Computed values

formula  space group  system  measured  method  remark  result
Ta5WRu4  P4/mmm, tetragonal  (110) facet, 6.8-Å-thick slab  -  GGA-PBEsol  -  surface energy 2.6 J/m²
OsSbTe  P2_1/c, monoclinic  neutral Te on the Sb site (TeSb), supercell size: 36 atoms  -  r2SCAN meta-GGA  -  average displacement of first-nearest-neighbor atoms away from the defect site -0.006 Å; largest atomic shift in the host crystal 0.083 Å
HfSi2  C2/c, monoclinic  -  -  HSEsol  -  density of states within about 0.4 eV of the Fermi energy 0.204 states/eV per atom
Co3Ni  Pm-3m, cubic  (111) facet, 4.0-Å-thick slab  -  PBEsol+DMFT  -  largest long-lived d-shell local moment in the paramagnetic state 1.058 μ_B; largest instantaneous d-shell moment m_inst 1.697 μ_B; mass enhancement m*/m 2.762
MnAl  Pm-3m, cubic  Be replacing Mn (BeMn), 6.25% Be doping  -  GGA-PBEsol  -  density of states within about 0.4 eV of the Fermi energy 0.948 states/eV per atom; spin polarisation near the Fermi level -69.17 %; total spin moment per cell 27.67 μ_B; largest single-site spin moment (m_max) 2.099 μ_B
MgMoF6  C2/m  sheet, 2 layers  -  vdW-DF-C09  -  vacuum work function 6.1 eV
2H-YCuO2  P63/mmc  Ti substituting for Y, 1 in 8  undoped YCuO2 (phase not stated): optical gap = 3.5 eV  HSE06 hybrid DFT  doubtful  calculated largest energy gap near the Fermi level 2.674 eV
NbInS2  P-6m2  (11-20) surface, 8.2 Å film  -  HSE06 hybrid DFT  -  vacuum work function 4.1 eV
YCuBC  P4/nmm, tetragonal  Co replacing Cu (CoCu), 1 of 8 replaced  -  GGA-PBEsol  -  substitutional energy -0.5 eV
TiNiCu4Al2  Pmmm  neutral Ni-on-Ti antisite, 32-atom cell  -  r2SCAN meta-GGA  -  average displacement of first-nearest-neighbor atoms away from the defect site -0.033 Å; largest atomic shift in the host crystal 0.182 Å
ZrIn7S8  P1, triclinic  intermediate defect pair  -  GGA-PBEsol  doubtful: the reference from which the result counts may be unsound  defect–defect interaction energy (negative if attractive) -0.346 eV
ordered Si0.25Ge0.75SSe  P1, triclinic  -  -  r2SCAN+D3(BJ)  -  electron band mass 0.93 m0